{"compound": "perovskite PbHfO3", "system": "stress-free, space group R3c, pseudocubic axes a ≤ b ≤ c", "method": "LDA", "remark": "the same calculation in r2SCAN+rVV10 missed its lab check; the cell is polar, so this may be a frozen ferroelectric's response", "soft-mode share of the ionic permittivity along a": 0.30, "soft-mode share of the ionic permittivity along b": 0.30}